Simulation summary

Y2CrAlC (P4/mmm) was studied in r²SCAN, where its log moment slope with log volume equals 0.87 and its hydrostatic bulk modulus equals 92.4 GPa. CeCuGe2 (Cmcm) was studied in r²SCAN, where its log moment slope with log volume equals 0.49 and its hydrostatic bulk modulus equals 86.0 GPa. Within r²SCAN, Zr2Co2Ge2C (C2/m) is found to have a log moment slope with log volume of 2.08 and a hydrostatic bulk modulus of 166 GPa. SrCo2Al3 (Cmcm) was studied in r²SCAN, where its log moment slope with log volume equals 1.54 and its hydrostatic bulk modulus equals 84.6 GPa.